Calculated properties

Q: What does PBEsol+D3(BJ) give for cubic Cs2ZnPbCl6 [Fm-3m]?
A: The calculated minimum vertical band gap is 3.212 eV.

Q: What does DD-r²SCANH give for hexagonal BCl3 [P63/m] (under 4 GPa pressure)?
A: The calculated minimum vertical band gap is 7.814 eV.